DFT results

[r2SCAN] NbRu in P4/mmm, no. 123, +0.5% uniaxial strain along [110]: average DOS within approximately ±0.2 eV of the Fermi level = 1.069 states/eV per atom, average vF = 4.953 10⁵ m/s